SrMgSi₄ (space group P6/mmm) by GGA-PBEsol -> mean atomic volume 19.1 Å³/atom
Ga₂SiSe (space group I4̄2d) by r2SCAN+rVV10 -> E_f -0.30 eV atom⁻¹
Pd5Ag4 (space group I4/mmm), (100) surface, 12.6 Å film by GGA-PBEsol -> surface formation energy 1.74 J m-2
Ge7Si (space group Pm), neutral Ge vacancy (site 4 of 7), 32-atom cell, Si-rich by HSE (remark: doubtful: it includes the strain energy of another functional's geometry) -> defect formation energy 3.23 eV
Cu₄Mo₃WO₁₄ (space group P1) by r²SCAN -> E_f -1.67 eV atom⁻¹
CoAl₆Ge₂ (space group P6̄2m), (101̄0) face, 17.2 Å slab by HSE (remark: doubtful: it includes the strain energy of another functional's geometry) -> surface formation energy 0.82 J m-2
SrCaYAgSe4 (space group P2/m) by GGA-PBEsol -> polycrystalline longitudinal sound velocity 4.212 km s⁻¹, polycrystalline transverse sound velocity 2.246 km s⁻¹, Debye temperature from elastic constants 254.3 K
ZrCuSiP (space group P4/nmm), point defect Co_Cu, 1-in-8 replacement by WC (remark: doubtful) -> D(E) averaged from about 0.4 eV below to about 0.4 eV above EF 0.285 states/eV per atom
ZrCu₄Al₈ (space group Immm), neutral point defect Va_Al (14-fold site), 26-atom supercell by BEEF-vdW -> D(E) averaged from about 0.4 eV below to about 0.4 eV above EF 0.303 states/eV per atom
BaMgAu, (101) film, about 12 Å thick (on the ordered crystal's own axes), with Cu for the outermost Au by r²SCAN -> D(E) averaged from about 0.2 eV below to about 0.2 eV above EF 0.739 states/eV per atom
TiAu₄Zn₃ (space group Cmmm) by SCAN -> D(E) averaged from about 0.4 eV below to about 0.4 eV above EF 0.474 states/eV per atom
RbKBrI (space group P4/mmm), Se substituting for I, 1 in 8 by LDA -> net magnetic moment of the simulation cell (spin only) 1 μ_B, largest atomic spin magnetic moment 0.803 μ_B